| Compound | Symmetry | System | observed | Method | Result |
|---|---|---|---|---|---|
| TiCo2PdSi8 | P4/mmm | - | - | MACE-MPA-0 (machine-learned potential) | incompressibility 142 GPa |
| HfTiO4 | C2/m | +1.6% biaxial strain in the (001) plane | - | rev-vdW-DF2 | conduction-band effective mass 0.87 m₀ |
| rutile SnO2 | P42/mnm | +2% biaxial strain in the (001) plane, other dimensions held | SnO2 (P42/mnm): band gap = 3.7 eV (n-type) | GW (G0W0 from PBE) | calculated electronic band gap 1.28 eV |
| MoSeTe | P-6m2, hexagonal | under biaxial strain of -3% in the (0001) plane | - | GLLB-SC | calculated smallest direct gap 1.006 eV |